Computed values

LaAlO3 (Cmcm, No. 63), V(Al)^{0} defect (site 1 of 2), supercell of 30 atoms
functional: DFT-PBEsol
total spin magnetic moment of the cell: 3 μB
maximum site-projected spin moment: 0.620 μB

La2YLuO6 (Pm, No. 6), N(O) defect (next to 2 La, 2 Lu and 1 Y), 1 of 24 replaced
functional: DFT-PBE
total spin magnetic moment of the cell: 1 μB
maximum site-projected spin moment: 0.677 μB